Task: estimate the r2SCAN meta-GGA result for carbon impurity at the (10-13)[1-210] symmetric tilt boundary in hexagonal close-packed ruthenium (area per solute atom of 0.67 nm²) (remark: this method missed its lab check).
Answer: E_seg at the most stable segregation site, relative to an interstitial site in bulk Ru (negative if bound) -1.34 eV